Simulation summary

Rh(C2H4)2Cp adsorbed on Rh(111) precovered with 1.9 (Cp) per nm², 1.57 nm² cell
functional: rev-vdW-DF2
nearest surface Rh distance from adsorbate C: 2.16 Å
maximum Rh-C bond length within the adsorbate: 2.29 Å
longest C–C bond in the adsorbed species: 1.50 Å